DFT results

With r2SCAN+rVV10, we obtain for glassy Sn0.6Ga0.21Al0.19O1.8 (remark: a learned potential made the glass; this method failed its lab check; its conductivities tend to be low) a κAF at 300 K of 0.844 W/m-K and an α(300 K) of 0.337 mm²/s.